DFT results

PBEsol gives the band of the O-H stretch of hydrogen-bonded OH bonded to Si (the lower in wavenumber of 2 such; one mode per cell) at the reacting site after the step O-SiMe3* + SiH(NMe2)3 → O-SiH(NMe2)2* + SiMe3(NMe2) (earlier: SiMe3(NMe2) binds at O-H and loses NMe2 as HNMe2) on SiO2(101) (α-cristobalite, 4.9 single silanols/nm²) (simulation cell of 1.6 nm²) (remark: the product may have lower forms) an avg. bond length (stretching bonds) of 1.063 angstrom.
rev-vdW-DF2 predicts that the band of the Si-H stretch of SiH bonded to three Si (the higher in wavenumber of 2 such; one mode per cell) at the reacting site after the step Si-H* + Hf(NEt2)4 → Si-Hf(NEt2)3* + HNEt2 on Si(100)-(2×1), with one H on each dimer atom (1.2 nm² cell) (remark: the product may have lower forms) has an avg. bond length (stretching bonds) of 1.502 angstrom.